Task: estimate the DFT-r2SCAN result for LiIr in P-6m2.
Answer: resistivity–mean free path product along the worst axis 950 ×10⁻¹⁶ Ω m²

Q: What does r²SCAN+rVV10 give for gadolinium-155 Mössbauer spectra of GdBr3·6H2O in P2/c?
A: The Gd isomer shift relative to the SmPd3 source is 0.56 mm/s, the Gd quadrupole coupling constant is -5.18 mm/s, the Vzz at the Gd nucleus is -11.8 ×10²¹ V/m² and the asymmetry parameter η of the Gd EFG tensor is 0.62.